Calculated properties

We ran r2SCAN on r2SCAN+rVV10 geometries on a surface O atom (bonded to 5 Mg, and to In of the adsorbate; 0.2 Å above the adsorbate-free surface's top heavy atom) beside intact adsorbed InMe3 on bare MgO (100) substrate (areal coverage of 0.71 per square nanometer) and found that its ground-state partial charge on O from Bader analysis is -1.61 e and its Bader atomic charge q(O) in the core-hole final state, hole charge counted is -0.94 e.

We ran DFT-r2SCAN on the point defect C_i in monoclinic HfO2 (#14) (charge state +4) and found that its ⟨q_Bader⟩ over 4 O atoms at 1.4 Å from the defect centre is -1.26 e, its atoms-in-molecules (AIM) charge of one hafnium atom 2.6 Å from the defect's center is 2.62 e, its ⟨q_Bader⟩ over 2 Hf atoms at 2.7 Å from the defect centre is 2.63 e, its atoms-in-molecules (AIM) charge of one hafnium atom 2.8 Å from the defect's center is 2.65 e, its q_Bader(O) at 2.9 Å from the defect centre (mean of 2 atoms, lower-valued of 2 distinct sets there) is -1.32 e and its q_Bader(O) for one atom 2.9 Å from the defect center (higher of 2 distinct values at this distance) is -1.27 e.

When the point defect O_i in beta-Ga2O3 (defect charge 0, O site with CN = 3, host d(O–Ga) = 1.84–1.94 Å) is calculated with DFT-r2SCAN, the atoms-in-molecules (AIM) charge of one oxygen atom 0.0 Å from the defect's center is -0.68 e, the atoms-in-molecules (AIM) charge of one oxygen atom 1.4 Å from the defect's center is -0.75 e, the atoms-in-molecules (AIM) charge of one gallium atom 1.9 Å from the defect's center is 1.98 e, the atoms-in-molecules (AIM) charge of one gallium atom 2.4 Å from the defect's center is 1.94 e, the atoms-in-molecules (AIM) charge of one gallium atom 2.5 Å from the defect's center is 1.93 e and the ⟨q_Bader⟩ over 2 O atoms at 2.5 Å from the defect centre is -1.29 e.

We ran r2SCAN on r2SCAN+rVV10 geometries on an O atom (bonded to C) of intact adsorbed CO on bare Rh(111) (coverage 1.01 per nm²) and found that its ground-state partial charge on O from Bader analysis is -1.10 e, its Bader atomic charge q(O) in the core-hole final state, hole charge counted is -0.72 e and its screening electrons gained by the adsorbate with the core hole (Bader count, which overstates charge transfer) is 0.85.

When a nearest-neighbor Ge_Zr–v_O pair in baddeleyite (ZrO2) (defect charge -2, O site with CN = 3, host d(O–Zr) = 2.05–2.16 Å) is calculated with DFT-r2SCAN (remark: the vacancy's electrons may be shared out unevenly), the atoms-in-molecules (AIM) charge of one oxygen atom 2.2 Å from the defect's center is -1.30 e, the atoms-in-molecules (AIM) charge of one oxygen atom 2.3 Å from the defect's center is -1.30 e, the atoms-in-molecules (AIM) charge of one zirconium atom 2.5 Å from the defect's center is 2.39 e, the atoms-in-molecules (AIM) charge of one zirconium atom 2.7 Å from the defect's center is 2.44 e, the ⟨q_Bader⟩ over 3 O atoms at 2.9 Å from the defect centre is -1.31 e and the atoms-in-molecules (AIM) charge of one oxygen atom 3.0 Å from the defect's center is -1.33 e.

We ran DFT-r2SCAN on W on Hf's site next to a vacancy of Zr in HfZrO4 (Pc) (polar orthorhombic phase, Hf and Zr in alternate (001) planes, charge -2, atom: O with 1 W at 1.78 Å and 1 Zr at 2.25 Å, 1.8 Å from the defect) and found that its ground-state q_Bader(O) is -0.99 e and its defect-induced change in the Bader charge on oxygen is 0.33 e.

When a nearest-neighbor v_O–v_Sc pair in cubic Sc2O3 (#206) (defect charge -1, Sc site with CN = 6, host d(Sc–O) = 2.08–2.16 Å) is calculated with DFT-r2SCAN, the ⟨q_Bader⟩ over 2 O atoms at 2.3 Å from the defect centre is -1.33 e, the atoms-in-molecules (AIM) charge of one scandium atom 2.7 Å from the defect's center is 2.01 e, the atoms-in-molecules (AIM) charge of one oxygen atom 2.8 Å from the defect's center is -1.31 e, the atoms-in-molecules (AIM) charge of one oxygen atom 2.9 Å from the defect's center is -1.30 e, the ⟨q_Bader⟩ over 2 Sc atoms at 3.1 Å from the defect centre is 2.03 e and the atoms-in-molecules (AIM) charge of one oxygen atom 3.2 Å from the defect's center is -1.41 e.

We ran r2SCAN on r2SCAN+rVV10 geometries on an O atom (bonded to C and Ga) of gaseous isopropoxodimethylgallium (GaMe2(OiPr)) (isolated molecule) and found that its ground-state partial charge on O from Bader analysis is -1.20 e and its Bader atomic charge q(O) in the core-hole final state, hole charge counted is -0.70 e.